Q: What does DFT (PBEsol) give for ordered Sn0.5Ge0.5Te in R-3m, #166 (under biaxial strain of +2% in the (11-20) plane)?
A: The unit-cell edge length c is 21.61 angstrom, the ρ is 6.361 g/cm^3, the average nearest-neighbour interatomic distance is 3.025 angstrom, the minimum first-shell coordination distance d_min of Ge is 2.985 angstrom, the maximum distance from Ge to its first-shell neighbors is 3.034 angstrom and the lattice strain perpendicular to the (11-20) planes is -1.156 %.

Task: estimate the DFT (PBE) result for ordered Cd0.25Zn0.75S in P3m1, #156 (under biaxial strain of +1.5% in the (10-10) plane).
Answer: unit-cell edge length c 13.15 angstrom, ρ 4.134 g/cm^3, average nearest-neighbour interatomic distance 2.396 angstrom, minimum first-shell coordination distance d_min of Zn 2.370 angstrom, maximum distance from Zn to its first-shell neighbors 2.406 angstrom and lattice strain perpendicular to the (10-10) planes -1.251 %